{"compound": "GaSb3N3As", "space_group": "P3m1", "method": "LDA+SOC", "remark": "doubtful: the gap is so narrow that the bands may be crossed or inverted", "calculated band gap [eV]": 0.02}
{"compound": "Mo2NiSi2", "space_group": "P4/mbm", "method": "DFT-PBEsol", "calculated band gap [eV]": 0.00}